crystal; symmetry; functional; ΔE_hull [meV per atom]; E_coh [eV/atom]; calculated density [g/cm^3]
La3O2F5; Pnma; r²SCAN; 18; 6.47; 5.85